DFT results

- amorphous SiO2 with 4.1 OH per nm², reaction O-[C3H9Si]* + MoCl5 → O-MoCl4* + [C3H9Si]Cl at a full inhibitor layer of (dimethylamino)trimethylsilane (bound by SiMe3(NMe2) + H* → SiC3H9* + C2H7N; 2.8 per nm²), 1.45 nm² cell, gas at 10 Pa: transition-state theory on rev-vdW-DF2//r²SCAN+rVV10 (remark: not checked against measurements; one patch of a glass that a learned potential made; the slab has a lower form; with estimated vibrations) Arrhenius activation energy E_a with the adsorbed state as initial state, T = 400 °C 1.71 eV, log10[k(400 °C)/s⁻¹] for the adsorbed precursor state reacting -0.6, log10(k_−1/s⁻¹) for the reverse step at 400 °C 3.9, log10 of the reaction probability per surface collision at 400 °C -14.4
- bare W(110), reaction HfCl4 → HfCl3* + Cl* at a full inhibitor layer of 2,2,6,6-tetramethyl-3,5-heptanedione (enol) (bound by Hthd → C11H19O2* + ½ H2; 1.3 per nm²), 1.48 nm² cell, gas at 10 Pa: transition-state theory on r²SCAN+rVV10 (remark: not checked against measurements; from a constrained structure, not a true saddle; the top may be a constrained point on the way into the layer; with estimated vibrations) Arrhenius activation energy E_a with the adsorbed state as initial state, T = 250 °C 0.73 eV, base-10 logarithm of the Arrhenius A factor for reaction from the adsorbed precursor state in s⁻¹ at 250 °C 12.1, log10[k(250 °C)/s⁻¹] for the adsorbed precursor state reacting 5.1, log10(k_−1/s⁻¹) for the reverse step at 250 °C -2.6, log10 of the reaction probability per surface collision at 250 °C -7.2
- clean (0001) surface of ruthenium, reaction HfCl4 → HfCl3* + Cl* at a full inhibitor layer of trichloro(propyl)silane (bound by Si(nPr)Cl3 → SiC3H7Cl* + 2 Cl*; 1.3 per nm²), cell footprint 1.57 nm², gas pressure set to 10 Pa: transition-state theory on r²SCAN+rVV10 (remark: not checked against measurements; a higher saddle may lie on the way; the inhibitors move aside, over an unknown barrier; with estimated vibrations) Arrhenius activation energy E_a with the adsorbed state as initial state, T = 250 °C 0.35 eV, base-10 logarithm of the Arrhenius A factor for reaction from the adsorbed precursor state in s⁻¹ at 250 °C 13.1, log10[k(250 °C)/s⁻¹] for the adsorbed precursor state reacting 9.8, log10(k_−1/s⁻¹) for the reverse step at 250 °C 5.5, log10 of the forward turnover frequency in s⁻¹ at 250 °C, neglecting the reverse reaction 4.1
- amorphous Al2O3 surface bearing 7.2 OH groups per nm², reaction O-H* + WF6 → O-WF5* + HF at a full inhibitor layer of acetic acid (bound by AcOH + OH* → C2H3O2* + H2O; 5.4 per nm²), cell footprint 1.11 nm², gas pressure set to 10 Pa: transition-state theory on ωB97M-V//r²SCAN+rVV10 (remark: not checked against measurements; an unconfirmed saddle; one patch of a glass that a learned potential made; the reference layer relaxed to a lower form; the slab has a lower form; with estimated vibrations) Arrhenius activation energy E_a with the adsorbed state as initial state, T = 400 °C 2.59 eV, log10[k(400 °C)/s⁻¹] for the adsorbed precursor state reacting -6.1, log10 of the reaction probability per surface collision at 400 °C -20.9
- amorphous HfO2 surface bearing 6.7 OH groups per nm², reaction O-H* + SiPh(OMe)3 → O-SiPh(OMe)2* + MeOH (SiPh(OMe)3 = trimethoxy(phenyl)silane), cell footprint 1.19 nm², gas pressure set to 10 Pa: transition-state theory on HSE06-D3(BJ)//r²SCAN+rVV10 (remark: r2SCAN+rVV10 missed its lab check on sticking probabilities; includes a surface proton's move; one patch of a glass that a learned potential made; the saddle covers only part of the step) Arrhenius activation energy E_a with the adsorbed state as initial state, T = 250 °C 0.73 eV, log10[k(250 °C)/s⁻¹] for the adsorbed precursor state reacting 6.1
- a-Si3N4 surface bearing 4.3 NH2 groups and 4.3 NH groups per nm², reaction C5H9O2* + H2O → tBuCOOH + OH* at a full inhibitor layer of pivalic acid (bound by tBuCOOH + NH2* → C5H9O2* + NH3; 3.4 per nm²), cell footprint 1.16 nm², gas pressure set to 10 Pa: transition-state theory on r²SCAN+rVV10 (remark: this method missed its lab check on layers' densities and losses; a higher saddle may lie on the way; its edge-sharing tetrahedra may be unusually reactive; one patch of a glass that a learned potential made; the slab has a lower form) Arrhenius activation energy E_a with the adsorbed state as initial state, T = 250 °C 0.92 eV, base-10 logarithm of the Arrhenius A factor for reaction from the adsorbed precursor state in s⁻¹ at 250 °C 11.3, log10[k(250 °C)/s⁻¹] for the adsorbed precursor state reacting 2.4, log10(k_−1/s⁻¹) for the reverse step at 250 °C -2.7, log10 of the reaction probability per surface collision at 250 °C -10.4
- bare Cu(111), reaction Hf(NMe2)4 → C8H23HfN4* + H* (by C-H scission; Hf(NMe2)4 = tetrakis(dimethylamido)hafnium) at a full inhibitor layer of 1,3-dimethylimidazol-2-ylidene (bound by IMe → C5H7N2* + ½ H2; 3.4 per nm²), 1.48 nm² cell, gas at 10 Pa: transition-state theory on optB88-vdW//r²SCAN+rVV10 (remark: not checked against measurements; its electronic state is in doubt; the inhibitors move aside, over an unknown barrier; with estimated vibrations) Arrhenius activation energy E_a with the adsorbed state as initial state, T = 250 °C 1.99 eV, log10[k(250 °C)/s⁻¹] for the adsorbed precursor state reacting -9.3, log10 of the reaction probability per surface collision at 250 °C -20.4
- bare Mo(110), reaction [C4H7O]* + Mo(cht)(CO)3 → [C4H7O]Mo(cht)(CO)2* + CO (Mo(cht)(CO)3 = tricarbonyl(cycloheptatriene)molybdenum) at a full inhibitor layer of butanal (bound by butanal → C4H7O* + ½ H2; 5.9 per nm²), 1.54 nm² cell, gas at 10 Pa: transition-state theory on r²SCAN+rVV10 (remark: not checked against measurements; from a constrained structure, not a true saddle; with estimated vibrations) Arrhenius activation energy E_a with the adsorbed state as initial state, T = 250 °C 3.91 eV, base-10 logarithm of the Arrhenius A factor for reaction from the adsorbed precursor state in s⁻¹ at 250 °C 9.7, log10[k(250 °C)/s⁻¹] for the adsorbed precursor state reacting -28.0, log10 of the reaction probability per surface collision at 250 °C -41.4
- TiN(111), with a full layer of O in the places of the next N, and H on one O in three, carrying the product of O-H* + RuO4 → O* and (RuO4·H)*, reaction RuO3(OH)* + H2 → RuHO2(OH)2*, cell footprint 0.93 nm², gas pressure set to 10 Pa: transition-state theory on rev-vdW-DF2//r²SCAN+rVV10 (remark: not checked against measurements; a structure isn't fully relaxed; includes a rearrangement of the surface; the adsorbed molecule has a nearly broken bond; the reference surface relaxed to a lower form) Arrhenius activation energy E_a with the adsorbed state as initial state, T = 250 °C 1.12 eV, log10[k(250 °C)/s⁻¹] for the adsorbed precursor state reacting 2.6, log10 of the forward turnover frequency in s⁻¹ at 250 °C, neglecting the reverse reaction 0.5
- AlN(0001) with 3/4 ML NH2 and 1/4 ML NH3 on the top-layer Al atoms, reaction Mo(PhEt)2 → Mo(PhEt)* + PhEt (Mo(PhEt)2 = bis(ethylbenzene)molybdenum), cell footprint 1.00 nm², gas pressure set to 10 Pa: transition-state theory on optB88-vdW//r²SCAN+rVV10 (remark: r2SCAN+rVV10 missed its lab check on sticking probabilities; a lower path may exist; from a constrained structure, not a true saddle; the polar slab has an unscreened field; with estimated vibrations) Arrhenius activation energy E_a with the adsorbed state as initial state, T = 250 °C 1.49 eV, log10[k(250 °C)/s⁻¹] for the adsorbed precursor state reacting -3.3
- model native oxide of W: a-WO3, 4.1 OH nm⁻², reaction Ru(tmm)(CO)3 → Ru(tmm)(CO)2* + CO (Ru(tmm)(CO)3 = tricarbonyl(trimethylenemethane)ruthenium) at a full inhibitor layer of (dimethylamino)trimethylsilane (bound by SiMe3(NMe2) + H* → SiC3H9* + C2H7N; 2.7 per nm²), less one molecule per cell,, cell footprint 1.46 nm², gas pressure set to 10 Pa: transition-state theory on r²SCAN+rVV10 (remark: not checked against measurements; an unconfirmed saddle; one patch of a glass that a learned potential made; with estimated vibrations) Arrhenius activation energy E_a with the adsorbed state as initial state, T = 250 °C 1.70 eV, base-10 logarithm of the Arrhenius A factor for reaction from the adsorbed precursor state in s⁻¹ at 250 °C 13.9, log10[k(250 °C)/s⁻¹] for the adsorbed precursor state reacting -2.5, log10(k_−1/s⁻¹) for the reverse step at 250 °C 9.9, log10 of the reaction probability per surface collision at 250 °C -14.0